First-principles data

According to HSE06, an O vacancy near the interface of SiO2 on Ge(001) (0.4 Å into the Ge from interface 2, at a site bonded to 2 Ge) (remark: one site in one model; one charge is only metastable; this method missed its lab check; includes rebonding) has a vertical level above valence band of Ge (charge -1 to 0) of -0.08 eV, a relaxation energy after the vertical transition (charge -1 to 0) of 1.91 eV and a mass-weighted displacement ΔQ between the charge states (0/-1) of 12.7 amu^½ Å.